Compound	Space group	Method	r²SCAN average force constant of strontium [N/m]
tetragonal HPSrZn	P4/nmm	r2SCAN, harmonic	84